| crystal | space group | case | theory | result | experiment |
|---|---|---|---|---|---|
| orthorhombic NbAgSe3 | Cmcm | - | MVS | electronic density of states near the Fermi level (within about 0.2 eV) 0.053 states/eV per atom | - |
| rhombohedral InSbNAs | R3m | keeping the InGaNAs lattice | HSE06 | calculated electronic band gap 0.00 eV | - |
| rhombohedral CuMgBa2 | R3m | - | PBEsol | ρ(300 K) 49.4 micro-ohm cm | - |
| tetragonal Al5PtRu4 | P4/mmm | - | PBEsol | calculated electronic band gap 0.00 eV | - |
| In3Ga2P3As2 | Imm2 | +2% biaxial strain in the (001) plane, other dimensions held | r2SCAN+D4 | strain energy per atom 9.191 meV per atom; mean in-plane stress σ∥ (positive = tensile) 2.906 GPa | - |
| tetragonal Ir2BaBP | I4mm | - | r2SCAN | volume per atom 18.7 A^3/atom | - |
| cubic RhRuZr2 | Fm-3m | - | PBEsol | θD from the mean sound velocity 281.9 K | - |
| tetragonal VHfGe | P4/nmm | - | PET-OMat-S (machine-learned potential) | heat of formation -0.62 eV atom⁻¹ | - |
| tetragonal Ti4Y4SiGe3 | I4mm | - | MACE-MPA-0 (machine-learned potential) | aggregate shear-wave velocity VS 3.200 km/s; θD from the mean sound velocity 384.2 K | - |
| wurtzite magnesium telluride | P63mc | +3% shear deformation between [11-20] and [1-100] | PBEsol | calculated electronic band gap 2.34 eV | unstrained MgTe (β, wurtzite, P63mc): band gap 3.49 eV (direct) |
| rhombohedral KCsBrI | R3m | - | r2SCAN | lattice parameter a 5.055 Å; unit-cell parameter c 25.24 Å; ρ_calc 3.378 g/cm³; average nearest-neighbor distance ⟨dNN⟩ 3.499 Å; minimum first-shell distance around Br 3.404 Å; first-shell Br bond distance (max.) 3.640 Å | - |
| trigonal Zn2CaO3 | P31m | - | PBEsol | elastic stiffness constant C33 141.9 GPa; elastic stiffness constant C44 27.64 GPa; VRH Poisson's ratio 0.388; polycrystalline P-wave velocity 5.775 km/s; aggregate shear-wave velocity VS 2.472 km/s; θD from the mean sound velocity 350.4 K | - |